crystal & space group & case & functional & remark & hole eff. mass (directional harmonic avg.) [m_0] \\
\hline
scheelite ZrGeO4 & - & - & PBEsol & doubtful & 1.422 \\
Zr7P4O8 & P-1, No. 2 & - & r2SCAN & - & 1.152 \\
ordered Si0.5Sn0.5 & R3m, No. 160 & -3% biaxial strain in the (0001) plane & SCAN & - & 0.149 \\
ordered GeS0.5Se0.5 & Pmn2_1, No. 31 & +1.2% biaxial strain in the (010) plane & TASK & doubtful & 0.344 \\
aluminum oxide (Al2O3) & R-3, No. 148 & -1% uniaxial strain along [0001] & r2SCAN & doubtful & 1.597 \\
ordered Ga0.75Al0.25Sb & Pmm2, No. 25 & - & PBEsol & doubtful: the gap is so narrow that the bands may be inverted & 0.069 \\
zinc lead sulfide (ZnPbS2) & Pmmn, No. 59 & - & PBEsol & - & 0.298 \\
Mg2TiGeO6 & R3, No. 146 & +1.5% biaxial strain in the (0001) plane, other dimensions held & PBEsol & doubtful & 1.808 \\